Within r²SCAN+rVV10, a free-standing (100) film of 6 cation layers cut from antipolar orthorhombic (Pbca) ZrO2 (indexed on a 10.1 × 5.3 × 5.1 Å cell, bare) (remark: not checked against measurements; it may have no barrier to the lower form; only metastable) is found to have a surface formation energy (mean of both faces) of 2.12 J/m², an energy above the bulk monoclinic (P21/c) polymorph of 610.7 meV per cation, an E − E_min (E_min: lowest energy found for this film) of 53 meV per cation and a magnitude of the vacuum-level offset between the two faces of 0.00 eV.
Within r²SCAN+rVV10, a freestanding (211)-oriented antipolar Pbca Hf0.5Zr0.5O2 thin film with a thickness of 5 cation layers (indexed on a 10.0 × 5.2 × 5.1 Å cell, Hf and Zr in alternate planes, at +1.5% biaxial strain, bare) (remark: not checked against measurements; it may have no barrier to the lower form; only metastable) is found to have a surface formation energy (mean of both faces, relative to the equally strained crystal) of 1.62 J/m², an E − E_bulk(monoclinic P21/c, unstrained) of 510.0 meV per cation, an E − E_min (E_min: lowest energy found for this film) of 14 meV per cation and a magnitude of the vacuum-level offset between the two faces of 0.05 eV.
a (110)-cut slab of alpha-PbO2-type TiO2 (Pbcn) with 4 cationic layers and vacuum on both sides (indexed on a 4.5 × 5.5 × 4.9 Å cell, with 2 HF taken up on each face per 35 Å² cell) was studied in LDA on r²SCAN+rVV10 geometries (remark: not checked against measurements), where its surface formation energy (mean of both faces, relative to the crystal and free HF at 0 K) equals -0.58 J/m² and its E_ads per HF on the clean slab (negative if exothermic) equals -1.920 eV.
Within LDA on r²SCAN+rVV10 geometries, a free-standing (111) film of 5 cation layers cut from non-polar orthorhombic (Pbcn) HfO2 (indexed on a 4.9 × 5.7 × 5.2 Å cell, with 2 H2O taken up on each face per 48 Å² cell) (remark: the same calculation in r2SCAN+rVV10 missed its lab check; it may have no barrier to the lower form; only metastable) is found to have a surface formation energy (mean of both faces, relative to the crystal and free H2O at 0 K) of 0.08 J/m².